With r2SCAN+rVV10, we obtain for the etch step (*Si)SiCl3 → *SiCl + SiCl2(g) (SiCl2 leaving; once the site has reacted with 2 Cl2; Ge in place of one of the site's Si neighbours) on Si(100)-(2×1), with one Cl on each dimer atom (1.18 nm² cell) (remark: includes the strain of a crowded layer) a length of the new Si-Cl bond in the product of 2.17 Å.